crystal, system, functional, remark, result
gaseous GaCl3(SMe2), name: trichloro(dimethyl sulfide)gallium, PBE0-D3(BJ)//ωB97X-D3(BJ), not checked against measurements, "ionisation energy (vertical) 10.15 eV; adiabatic ionisation energy (cation relaxes to weakly associated fragments) 9.20 eV; adiabatic electron affinity (AEA) with the anion as a loose complex of fragments 1.08 eV; VDE (fragmented anion, loosely held together) 3.48 eV"
gaseous Ru(acac)2, name: bis(acetylacetonato)ruthenium, ωB97M-V//ωB97X-D3(BJ), not checked against measurements, ionisation energy (vertical) 6.85 eV; adiabatic IP 6.55 eV; VEA 0.90 eV; adiabatic electron affinity (EA_a) 0.97 eV; anion VDE 0.96 eV
gaseous TaF2Cl3, name: trichlorodifluorotantalum, r2SCAN-D4//ωB97X-D3(BJ), not checked against measurements, ionisation energy (vertical) 11.61 eV; adiabatic IP 10.51 eV; VEA 1.36 eV; adiabatic electron affinity (EA_a) 2.07 eV; anion VDE 2.51 eV
gaseous Ni(CO)4, name: tetracarbonylnickel, B2GP-PLYP-D3(BJ)//ωB97X-D3(BJ), not checked against measurements; the double hybrid and the other functionals disagree, ionisation energy (vertical) 10.58 eV